{"formula": "CuK₂Sb", "sg": "Cmcm, no. 63", "xc": "r²SCAN", "effective mass of electrons [m0]": 0.43}
{"formula": "CaMgPI", "sg": "R3m", "xc": "PBE", "lattice constant a [Å]": 4.170, "c [Å]": 21.77, "mass density [g/cm³]": 3.378, "mean nearest-neighbour (NN) spacing [Å]": 2.826}
{"formula": "Al₂O₆SnSr", "sg": "P4/mmm, no. 123", "xc": "MACE-MPA-0 (machine-learned potential)", "c44 [GPa]": 34.92}
{"formula": "ordered Mg₀.₆Zn₀.₄O", "sg": "R-3m, no. 166", "case": "-1.5% [0001] uniaxial strain", "xc": "rigid-ion Morse (force field)", "volume per atom [Å3/atom]": 9}